## wurtzite GaN in P63mc, Li on Ga's site, charge -1, spin 1/2, about C3v symmetry, nucleus: Ga with 4 N at 1.88 to 1.97 Å, 3.87 Å from the atom with the most spin, mean of 6 alike
r2SCAN on HSE06 geometries results
remark: the isotropic part lacks core polarization; in a test radical the isotropic part was over 25% off the all-electron value
isotropic ⁶⁹Ga hyperfine coupling a: -7.36 MHz
axial ⁶⁹Ga hyperfine coupling b (A∥ = a + 2b): 0.32 MHz